formula  symmetry  system  theory  Y Bader charge (one atom, 3.4 Å from the defect center) [e]  O Bader charge (one atom, 3.6 Å from the defect center) [e]  O Bader charge (one atom, 3.8 Å from the defect center) [e]  O Bader charge (one atom, 4.1 Å from the defect center) [e]  O Bader charge (one atom, 4.2 Å from the defect center) [e]  Y Bader charge (one atom, 4.4 Å from the defect center) [e]
cubic Y2O3  Ia-3  Zr on Y's site next to interstitial H, charge 0, on the Y site with 6 O at 2.28 Å  r²SCAN  2.20  -1.44  -1.45  -1.45  -1.45  2.20